Simulation summary

Formula	Space group	System	Method	VBM depth below vacuum [eV]
Ca2TiO4	I4/mmm	(103) surface, ending in half a plane of O over Ca, from the bulk band edges	DFT-HSE06	7.10
In<sub>2</sub>AlAs<sub>3</sub>(100)	I-4m2, No. 119	terminated by In<sub>2</sub>AlAs<sub>3</sub> over In<sub>2</sub>AlAs<sub>3</sub>, from the bulk band edges	r2SCAN+rVV10	5.21